Al1 O5 Sc1 Sr2 in Cmc21, no. 36
functional: r2SCAN
vibrational free energy at 50 K: 64 meV per atom
vibrational free energy at 100 K: 63 meV per atom
vibrational free energy at 200 K: 54 meV per atom
vibrational free energy at 298 K: 37 meV per atom
vibrational free energy at 600 K: -50 meV per atom
vibrational free energy at 1000 K: -222 meV per atom

Fe1 S6 Ti3 in P-31c, no. 163
functional: r2SCAN
vibrational free energy at 50 K: 41 meV per atom
vibrational free energy at 100 K: 39 meV per atom
vibrational free energy at 200 K: 25 meV per atom
vibrational free energy at 298 K: 2 meV per atom
vibrational free energy at 600 K: -112 meV per atom
vibrational free energy at 1000 K: -320 meV per atom

Al1 Ca3 N3 in P21/c, no. 14
functional: r2SCAN
vibrational free energy at 50 K: 63 meV per atom
vibrational free energy at 100 K: 62 meV per atom
vibrational free energy at 200 K: 53 meV per atom
vibrational free energy at 298 K: 37 meV per atom
vibrational free energy at 600 K: -50 meV per atom
vibrational free energy at 1000 K: -222 meV per atom

Ga2 Sc1 in Imma, no. 74
functional: r2SCAN
vibrational free energy at 50 K: 30 meV per atom
vibrational free energy at 100 K: 27 meV per atom
vibrational free energy at 200 K: 8 meV per atom
vibrational free energy at 298 K: -22 meV per atom
vibrational free energy at 600 K: -155 meV per atom
vibrational free energy at 1000 K: -392 meV per atom

CaTa4O11 in P6322
functional: r2SCAN
vibrational free energy at 50 K: 69 meV per atom
vibrational free energy at 100 K: 68 meV per atom
vibrational free energy at 200 K: 59 meV per atom
vibrational free energy at 298 K: 42 meV per atom
vibrational free energy at 600 K: -43 meV per atom
vibrational free energy at 1000 K: -212 meV per atom

BYF in C2/m, no. 12
functional: r2SCAN
vibrational free energy at 50 K: 46 meV per atom
vibrational free energy at 100 K: 44 meV per atom
vibrational free energy at 200 K: 31 meV per atom
vibrational free energy at 298 K: 9 meV per atom
vibrational free energy at 600 K: -99 meV per atom
vibrational free energy at 1000 K: -300 meV per atom

Cu1 In1 Mo2 O8 in C2/c, no. 15
functional: r2SCAN
vibrational free energy at 50 K: 68 meV per atom
vibrational free energy at 100 K: 66 meV per atom
vibrational free energy at 200 K: 57 meV per atom
vibrational free energy at 298 K: 40 meV per atom
vibrational free energy at 600 K: -47 meV per atom
vibrational free energy at 1000 K: -217 meV per atom

Ba2 H3 N1 O6 in P-62m, no. 189
functional: r2SCAN
vibrational free energy at 50 K: 124 meV per atom
vibrational free energy at 100 K: 121 meV per atom
vibrational free energy at 200 K: 108 meV per atom
vibrational free energy at 298 K: 87 meV per atom
vibrational free energy at 600 K: -8 meV per atom
vibrational free energy at 1000 K: -183 meV per atom

Ca1 In2 Ni1 in Cmcm, no. 63
functional: r2SCAN
vibrational free energy at 50 K: 23 meV per atom
vibrational free energy at 100 K: 18 meV per atom
vibrational free energy at 200 K: -5 meV per atom
vibrational free energy at 298 K: -40 meV per atom
vibrational free energy at 600 K: -191 meV per atom
vibrational free energy at 1000 K: -451 meV per atom

Ge1 Ni1 Pd1 in P4/nmm, no. 129
functional: r2SCAN
vibrational free energy at 50 K: 32 meV per atom
vibrational free energy at 100 K: 28 meV per atom
vibrational free energy at 200 K: 10 meV per atom
vibrational free energy at 298 K: -19 meV per atom
vibrational free energy at 600 K: -150 meV per atom
vibrational free energy at 1000 K: -384 meV per atom

Mo1 O2 Rb2 S2 in C2/c, no. 15
functional: r²SCAN+rVV10
vibrational free energy at 50 K: 44 meV per atom
vibrational free energy at 100 K: 39 meV per atom
vibrational free energy at 200 K: 18 meV per atom
vibrational free energy at 298 K: -13 meV per atom
vibrational free energy at 600 K: -146 meV per atom
vibrational free energy at 1000 K: -380 meV per atom

ZrCoSn in P-62m
functional: r2SCAN
vibrational free energy at 50 K: 30 meV per atom
vibrational free energy at 100 K: 27 meV per atom
vibrational free energy at 200 K: 9 meV per atom
vibrational free energy at 298 K: -21 meV per atom
vibrational free energy at 600 K: -153 meV per atom
vibrational free energy at 1000 K: -389 meV per atom